compound; symmetry; system; method; calculated band gap [eV]; measured
rocksalt NaCl(1 1 0) surface; -; 21.8 Å film; HSEsol; 5.69; bulk NaCl (cubic, Fm-3m): band gap 8.8 eV
AuIn₄(1 1 0) surface; Ccce, orthorhombic; 11.1 Å film; WC; 0.00; -
LaYSc₂O₆; I4̄2m, tetragonal; -; DFT-PBEsol; 3.26; -
CsYHgSe3; Cmcm; (110) surface, 8.1 Å film; DFT-PBEsol; 2.20; bulk CsYHgSe3 (orthorhombic, Cmcm): band gap 2.54 eV (single crystal, (001) face, measured on (001) crystal face)